First-principles data

| crystal | symmetry | system | theory | remark | result |
|---|---|---|---|---|---|
| IrMo3RuW3 | R3 | neutral vacant iridium site, 32-site supercell | HSE06 hybrid DFT | - | near-Fermi-level density of states (DOS, window half-width ≈ 0.4 eV) 0.757 states/eV per atom |
| CsFeF4 | P4/nmm | neutral Cs vacancy (site 1 of 2), 24-atom cell | r2SCAN meta-GGA | not the ground state | average outward movement of the atoms coordinating the defect site 0.079 Å; greatest distance moved by any host atom 0.107 Å |
| FeCo2Pt5Ni2 | P2/m | - | GGA-PBEsol | - | total magnetic moment per atom 1.0 μB per atom |
| CoRh4 | C2/m | - | r2SCAN meta-GGA | - | cell volume per atom 13 Å3/atom |
| La2Ir3AgGa4 | P-4m2 | neutral Ir vacancy (5-fold site), 30-atom cell, from the pure elements | SevenNet-l3i5 (machine-learned potential) | - | formation energy E_f 1.1 eV |
| AuMg3Pd2Y3(10-10) slab | P-62m | 6.4-Å-thick slab | mBEEF | - | near-Fermi-level density of states (DOS, window half-width ≈ 0.2 eV) 0.828 states/eV per atom |
| Rh3Ti2(001) slab | I4/mmm | 7.5-Å-thick slab | rMS-RPBEl | doubtful: it includes the strain energy of another functional's geometry | γ_surf 1.7 J m⁻² |
| LuO3Y | Cm | sulfur dopant on an oxygen site (site 7 of 9), substituted fraction x = 1/18 | GGA-PBEsol | - | substitutional energy 4.6 eV |
| Ca4MgTe5(11-20) slab | R-3m | 6.6-Å-thick slab | HSE06 hybrid DFT | - | E_vac − E_CBM 2.8 eV |
| CuO4S | P2_1/m | sheet, N = 2 layers | rVV10 | not the ground state; doubtful | hole conductivity effective mass (directional harmonic mean) 2.142 mₑ |
| Mg4ZnSe5 | R3m | - | SCAN | doubtful: it includes the strain energy of another functional's geometry | formation energy per atom -1.3 eV per atom |
| YInSe2 | R3m | (11-20) surface, 6.1 Å film | HSE06 hybrid DFT | - | γ_surf 0.5 J m⁻² |
| Ga3IrY2 | P6_3/mmc | - | mBEEF | - | near-Fermi-level density of states (DOS, window half-width ≈ 0.4 eV) 0.432 states/eV per atom |
| Ga4PSb3 | P-43m | - | PET-OMat-S (machine-learned potential) | - | cell volume per atom 28 Å3/atom |
| Au3In5Sb | Imm2 | - | r2SCAN meta-GGA | - | cell parameter a 4.665 Å; cell length b 14.04 Å; length of lattice vector c 6.646 Å; theoretical density 9.819 g/cm³; mean NN distance 2.838 Å; minimum distance between any two atoms 2.813 Å |
| Y2CuAl3 | P63/mmc | (10-10) surface, 9.5 Å film | SevenNet-l3i5 (machine-learned potential) | - | γ_surf 0.9 J m⁻² |
| Pt3Ti2 | Cmcm | - | GGA-PBEsol | - | formation energy per atom -0.9 eV per atom |
| N2SZr3 | P6_3/mmc | bromine dopant on a sulfur site, substituted fraction x = 1/6 | rMS-RPBEl | doubtful: it includes the strain energy of another functional's geometry | substitutional energy 2.4 eV |
| BiAlO3 | Pcca | (001) surface, 4.9 Å film | HISS+SOC | - | calculated band gap 3.6 eV |
| MgN2V(11-20) slab | R-3m | 8.7-Å-thick slab | SCAN+rVV10 | - | total magnetic moment per atom 0.2 μB per atom |
| Pb4STe3(100) slab | C2/m | 14.5-Å-thick slab | GGA-PBEsol | - | E_vac − E_CBM 4.2 eV |
| Mg4Sc5Al | P4/mmm | (110) surface, 7.4 Å film | GGA-PBEsol | - | electron work function 3.9 eV |
| LaMn2NSi | Cmcm | - | MVS | not the ground state | near-Fermi-level density of states (DOS, window half-width ≈ 0.4 eV) 0.646 states/eV per atom; spin polarisation of the electronic states near the Fermi level 2.10 %; max. atomic spin moment ms 2.833 μ_B |
| LuCoH3 | Cmcm | neutral Co vacancy, 30-atom cell | r2SCAN meta-GGA | - | greatest distance moved by any host atom 0.212 Å |